{"formula": "Sn3TiS7Se", "case": "neutral tin monovacancy (next to 5 S and 1 Se) in a sheet, 36-atom cell", "xc": "PBEsol", "remark": "doubtful", "ionisation energy [eV]": 5.85}
{"formula": "(11-20) rhombohedral YLiS2 surface", "sg": "No. 166", "case": "7.7 Å film", "xc": "PBE", "ionisation energy [eV]": 5.03}
{"formula": "Sn4SeS7", "sg": "P3m1", "case": "sheet, 1 layer", "xc": "HSE06@PBE", "remark": "doubtful", "ionisation energy [eV]": 7.05}
{"formula": "NaN3", "sg": "C2/m", "case": "(100) surface, 11.8 Å film", "xc": "HSE06@PBE", "ionisation energy [eV]": 6.30}